Calculated properties

According to rev-vdW-DF2, an adlayer of C6H6 on the Si termination of C54-structured TiSi2(111) (surface cell area 1.36 nm²) (remark: not checked against measurements) has a mean adsorption energy per adsorbate (negative if bound) (0.7 per nm²) of -0.47 eV, a mean adsorption energy per adsorbate (negative if bound) (1.5 per nm²) of -0.49 eV, a mean adsorption energy per adsorbate (negative if bound) (2.2 per nm²) of -0.50 eV and a mean adsorption energy per adsorbate (negative if bound) (2.9 per nm²) of -0.52 eV.
At the optB88-vdW//rev-vdW-DF2 level, C6H6 adlayer on Al-terminated Al3Ti(110) (surface cell area 1.87 nm²) (remark: not checked against measurements) shows a mean adsorption energy per adsorbate (negative if bound) (0.5 per nm²) of -0.59 eV, a mean adsorption energy per adsorbate (negative if bound) (1.1 per nm²) of -0.60 eV, a mean adsorption energy per adsorbate (negative if bound) (1.6 per nm²) of -0.61 eV and a mean adsorption energy per adsorbate (negative if bound) (2.1 per nm²) of -0.62 eV.
According to rev-vdW-DF2, the C6H6 adsorbate layer on the mixed Mo–Si termination of tetragonal MoSi2(110) (surface cell area 1.25 nm²) (remark: not checked against measurements) has a mean adsorption energy per adsorbate (negative if bound) (0.8 per nm²) of -0.77 eV, a mean adsorption energy per adsorbate (negative if bound) (1.6 per nm²) of -0.75 eV, a mean adsorption energy per adsorbate (negative if bound) (2.4 per nm²) of -0.71 eV and a mean adsorption energy per adsorbate (negative if bound) (3.2 per nm²) of -0.67 eV.
At the rev-vdW-DF2 level, CH2CHCHCH2-covered Ru(10-15) (surface cell area 1.35 nm²) (remark: at best metastable in rev-vdW-DF2; a forced packing, past saturation) shows a mean adsorption energy per adsorbate (negative if bound) (5.2 per nm²) of -1.22 eV.
According to r²SCAN+rVV10//rev-vdW-DF2, NO adlayer on Al-terminated RuAl(100) (surface cell area 1.07 nm²) (remark: not checked against measurements; the surface itself rearranges; at best metastable in rev-vdW-DF2; may be too high, as it was run without spin) has a mean adsorption energy per adsorbate (negative if bound) (9.3 per nm²) of -2.91 eV.
According to RPBE//rev-vdW-DF2, NO on NiSi(111) with mixed Ni/Si termination (surface cell area 1.16 nm²) (remark: not checked against measurements) has a mean adsorption energy per adsorbate (negative if bound) (0.9 per nm²) of -1.91 eV.
According to rev-vdW-DF2, CH3-covered Ni(111) (surface cell area 0.85 nm²) (remark: not checked against measurements; the surface itself rearranges; a forced packing, past saturation) has a mean adsorption energy per adsorbate (negative if bound) (11.8 per nm²) of -1.36 eV.
According to optB88-vdW//rev-vdW-DF2, a layer of adsorbed C6H6 on Si-terminated TiSi(210) (lattice parameters b < c < a) (surface cell area 0.97 nm²) (remark: not checked against measurements) has a mean adsorption energy per adsorbate (negative if bound) (1.0 per nm²) of -0.73 eV, a mean adsorption energy per adsorbate (negative if bound) (2.1 per nm²) of -0.75 eV, a mean adsorption energy per adsorbate (negative if bound) (3.1 per nm²) of -0.74 eV and a mean adsorption energy per adsorbate (negative if bound) (4.1 per nm²) of -0.76 eV.
At the r²SCAN+rVV10//rev-vdW-DF2 level, AlF on CoAl(110) with mixed Al/Co termination (surface cell area 0.91 nm²) (remark: not checked against measurements; the slab's lower magnetic state isn't used) shows a mean adsorption energy per adsorbate (negative if bound) (13.2 per nm²) of -3.00 eV.
According to RPBE//rev-vdW-DF2, a layer of adsorbed NH3 on β-Mo2N(001) with mixed Mo/N termination (surface cell area 1.08 nm²) (remark: not checked against measurements; at best metastable in rev-vdW-DF2) has a mean adsorption energy per adsorbate (negative if bound) (9.3 per nm²) of -0.12 eV.
According to rev-vdW-DF2, an adlayer of cod on Si-terminated IrSi(011) (axes b < a < c) (1.57 nm² cell, cod: 1,5-cyclooctadiene) (remark: not checked against measurements; a forced packing, past saturation) has a mean adsorption energy per adsorbate (negative if bound) (4.4 per nm²) of -0.03 eV.
At the optB88-vdW//rev-vdW-DF2 level, an adlayer of CH3 on Si-terminated ZrSi2(021) (axes c < a < b) (0.92 nm² cell) (remark: not checked against measurements; the surface itself rearranges; may be far too high, as forms that rebuild the surface were set aside) shows a mean adsorption energy per adsorbate (negative if bound) (9.8 per nm²) of -2.07 eV and a mean adsorption energy per adsorbate (negative if bound) (10.9 per nm²) of -1.94 eV.
At the RPBE//rev-vdW-DF2 level, CH3 adlayer on Si-terminated Mo5Si3(110) (surface cell area 1.01 nm²) (remark: not checked against measurements) shows a mean adsorption energy per adsorbate (negative if bound) (1.0 per nm²) of -1.79 eV, a mean adsorption energy per adsorbate (negative if bound) (3.0 per nm²) of -1.88 eV, a mean adsorption energy per adsorbate (negative if bound) (6.0 per nm²) of -1.82 eV, a mean adsorption energy per adsorbate (negative if bound) (7.0 per nm²) of -1.74 eV, a mean adsorption energy per adsorbate (negative if bound) (9.0 per nm²) of -1.55 eV and a mean adsorption energy per adsorbate (negative if bound) (9.9 per nm²) of -1.37 eV.
According to RPBE//rev-vdW-DF2, AlF-covered Ir(211) (surface cell area 1.09 nm²) (remark: not checked against measurements; lies above a mixture of thinner and denser layers in rev-vdW-DF2) has a mean adsorption energy per adsorbate (negative if bound) (3.7 per nm²) of -3.53 eV, a mean adsorption energy per adsorbate (negative if bound) (7.3 per nm²) of -3.48 eV and a mean adsorption energy per adsorbate (negative if bound) (9.1 per nm²) of -3.36 eV.
According to RPBE//rev-vdW-DF2, CO-covered Mo(321) (surface cell area 1.11 nm²) (remark: the surface itself rearranges; at best metastable in rev-vdW-DF2; a forced packing, past saturation; lies above a mixture of thinner and denser layers in rev-vdW-DF2) has a mean adsorption energy per adsorbate (negative if bound) (18.9 per nm²) of -0.43 eV.
According to r²SCAN+rVV10//rev-vdW-DF2, a layer of adsorbed NO on Si-terminated HfSi(210) (lattice parameters b < c < a) (surface cell area 1.07 nm²) (remark: not checked against measurements; may be too high, as it was run without spin) has a mean adsorption energy per adsorbate (negative if bound) (0.9 per nm²) of -3.39 eV, a mean adsorption energy per adsorbate (negative if bound) (3.7 per nm²) of -3.29 eV and a mean adsorption energy per adsorbate (negative if bound) (5.6 per nm²) of -3.03 eV.